DFT-r2SCAN gives diffusion of the N self-interstitial along the (10-11) twin boundary in WC-type TaN (remark: not checked against measurements) a migration barrier (along [1-210]) of 2.62 eV, a migration barrier (along [10-1-2]) of 2.92 eV, a migration barrier in the easiest direction minus the bulk's of -0.07 eV and a migration barrier in the easiest direction minus the bulk's, plus the segregation energy of -3.97 eV.
RPBE on r2SCAN geometries gives Be diffusion via vacancies in tantalum diboride (#191) (substituting for Ta, as a complex with a vacant Ta site) (remark: not checked against measurements; activation energies built on it missed their lab check) a migration barrier (within the (001) plane) of 5.06 eV and a top of the highest hop in which the guest moves (above the lowest guest-vacancy pair) of 5.06 eV.
RPBE on r2SCAN geometries predicts that Ca diffusion via vacancies in titanium monosilicide (#62) (replacing silicon, paired with a silicon vacancy, with b < c < a) (remark: not checked against measurements; activation energies built on it missed their lab check) has a migration barrier (along [010]) of 2.80 eV, a upper bound on the migration barrier (within the (100) plane) of 3.55 eV, a upper bound on the migration barrier (in all three dimensions) of 4.24 eV and a top of the highest hop in which the guest moves (above the lowest guest-vacancy pair) of 2.80 eV.
RPBE on r2SCAN geometries predicts that Co diffusion via vacancies in purple plague (#225) (substituting for Al, as a complex with a vacant Al site) (remark: not checked against measurements; activation energies built on it missed their lab check) has a migration barrier (in all three dimensions) of 1.16 eV and a top of the highest hop in which the guest moves (above the lowest guest-vacancy pair) of 1.16 eV.
RPBE on r2SCAN geometries gives Sn diffusion via vacancies in hafnium diboride (#191) (substituting for Hf, as a complex with a vacant Hf site) (remark: not checked against measurements; an upper bound; activation energies built on it missed their lab check) a migration barrier (within the (001) plane) of 5.38 eV, a upper bound on the migration barrier (in all three dimensions) of 8.75 eV and a top of the highest hop in which the guest moves (above the lowest guest-vacancy pair) of 0.74 eV.
RPBE on r2SCAN geometries gives Mn diffusion via vacancies in hafnium carbide (#225) (substituting for C, as a complex with a vacant C site) (remark: not checked against measurements; activation energies built on it missed their lab check) a migration barrier (in all three dimensions) of 2.30 eV and a top of the highest hop in which the guest moves (above the lowest guest-vacancy pair) of 0.27 eV.
DFT-PBEsol predicts that diffusion of the interstitial B in bulk L12 Al3Sc (remark: not checked against measurements) has a migration barrier of 1.64 eV.